Computed values

According to HSE06-D3(BJ)//r2SCAN+rVV10, the reaction RuEt(CO)2* + H2 → RuH(CO)2* + C2H6 on methylated amorphous SiO2 (a model of SiOCH), with 2.8 Si-CH3 and 1.4 OH per nm², carrying the product of O-H* + RuCpEt(CO)2 → O-RuEt(CO)2* + CpH (1.45 nm² cell) (remark: not checked against measurements; one patch of a glass that a learned potential made; the slab may have a lower form) has a transition-state energy relative to the separated reactants of 0.02 eV, a final-state energy with products adsorbed, relative to reactants at infinite separation of -1.10 eV, a ΔE, separated reactants → separated products of -0.81 eV and a ΔE_des (gaseous product) of 0.29 eV.